First-principles data

a-InGaZnO4 (low density, 5.53 g/cc), Ga atom (neighbours O at 1.82, 1.83, 1.83 and 1.86 Å; nearest metal Zn at 3.08 Å), defect-free, melt-quenched sample 3
functional: DFT-r2SCAN
remark: not checked against measurements; a learned potential made the glass
Ga 1s XPS binding energy shift (initial-state approximation) referenced to the mean of all Ga sites in the defect-free film: -0.36 eV